First-principles data

GaInS<sub>2</sub> (space group I4/mcm) / PET-OMAD-S (machine-learned potential) / lowest q = 0 optical phonon frequency ν<sub>opt</sub> (minus sign if imaginary): 30.73 cm-1
LaCu2BiO2Se2 (space group P4mm), +0.5% biaxial strain in the (100) plane / DFT (r2SCAN) / lowest q = 0 optical phonon frequency ν<sub>opt</sub> (minus sign if imaginary): 39.32 cm-1
Pt<sub>2</sub>Ta (space group Cmcm) / hybrid DFT (HSE06) / lowest q = 0 optical phonon frequency ν<sub>opt</sub> (minus sign if imaginary): 49.58 cm-1
Hf<sub>3</sub>SSe<sub>5</sub> (space group P3m1) / r2SCAN+rVV10 / lowest q = 0 optical phonon frequency ν<sub>opt</sub> (minus sign if imaginary): 17.99 cm-1
double perovskite La<sub>2</sub>MgGeO<sub>6</sub>, pressurized to 20 GPa / DFT (r2SCAN) / lowest q = 0 optical phonon frequency ν<sub>opt</sub> (minus sign if imaginary): 46.54 cm-1
Fe2P-type Pd<sub>2</sub>Ge, biaxial ε<sub>∥</sub> = -3%, (0001) plane / hybrid DFT (HSE06) / lowest q = 0 optical phonon frequency ν<sub>opt</sub> (minus sign if imaginary): 65.38 cm-1
CdMgSSe (space group P3m1), pressurized to 8 GPa / DFT (PBEsol) / lowest q = 0 optical phonon frequency ν<sub>opt</sub> (minus sign if imaginary): 24.48 cm-1
TaHf<sub>3</sub>O (space group Pm-3m), +4.5% axial strain along [110] at fixed cross-section / DFT (PBEsol) / lowest q = 0 optical phonon frequency ν<sub>opt</sub> (minus sign if imaginary): 98.60 cm-1
AlBP<sub>2</sub> (space group P3m1), pressurized to 6 GPa / DFT (r2SCAN) / lowest q = 0 optical phonon frequency ν<sub>opt</sub> (minus sign if imaginary): 128.5 cm-1
V<sub>3</sub>W<sub>2</sub> (space group Fmmm) / hybrid DFT (HSE06) / lowest q = 0 optical phonon frequency ν<sub>opt</sub> (minus sign if imaginary): 85.62 cm-1
Mg<sub>3</sub>N<sub>2</sub> (magnesium nitride) (space group P6<sub>3</sub>/mmc) / DFT (PBEsol) / lowest q = 0 optical phonon frequency ν<sub>opt</sub> (minus sign if imaginary): 138.0 cm-1 / κ<sub>l</sub>,avg (300 K): 10.47 W m-1 K-1 / κ<sub>ph</sub>(300 K) perpendicular to the c axis: 9.050 W m-1 K-1 / c-axis lattice thermal conductivity at room temperature: 13.31 W m-1 K-1 / average κ<sub>L</sub> at room temperature (isotopically pure): 10.67 W m-1 K-1
Na<sub>3</sub>IF<sub>2</sub> (space group P-3m1) / PET-MAD-S 1.6 (machine-learned potential) / lowest q = 0 optical phonon frequency ν<sub>opt</sub> (minus sign if imaginary): 75.19 cm-1
MoP<sub>2</sub> (molybdenum diphosphide) (space group C2/m), biaxial ε<sub>∥</sub> = +3%, (001) plane / PET-OMat-S (machine-learned potential) / lowest q = 0 optical phonon frequency ν<sub>opt</sub> (minus sign if imaginary): 164.5 cm-1
LaPtGe<sub>2</sub>Al (space group I4mm), cell parameters taken from LaPtGe<sub>2</sub>Si / hybrid DFT (HSE06) / lowest q = 0 optical phonon frequency ν<sub>opt</sub> (minus sign if imaginary): 81.35 cm-1
AlPt (space group Pmmn) / HSE12s / lowest q = 0 optical phonon frequency ν<sub>opt</sub> (minus sign if imaginary): 38.60 cm-1
Co<sub>2</sub>Cr (space group P6<sub>3</sub>/mmc) / hybrid DFT (HSE06) / lowest q = 0 optical phonon frequency ν<sub>opt</sub> (minus sign if imaginary): 89.85 cm-1